compound  system  method  remark  infrared intensity per cell for polarization perpendicular to the surface [km/mol]
otherwise H-covered Si(110)  band of the Si-H stretch of SiH bonded to three Si (the higher in wavenumber of 2 such; 3 modes per cell) at the reacting site after the step GaCl3(g) → GaCl2* + Cl* (at two bonded surface atoms (bare Si and bare Si)), 1.3 nm² cell  r²SCAN+rVV10  not checked against measurements; the product may have lower forms  12
α-cristobalite SiO2(101) with a single-silanol density of 4.9 nm⁻²  band of the O-H stretch of weakly hydrogen-bonded OH bonded to Si (the higher in wavenumber of 2 such; 3 modes per cell) at the reacting site before the step Al-O-H* + HfCl4 → Al-O-HfCl3* + HCl (earlier: AlMe3 monomer binds at O-H and loses Me as CH4, then H2O replaces the grafted group's Me with OH, releasing CH4 (twice)), 1.6 nm² cell  r²SCAN+rVV10  not checked against measurements  76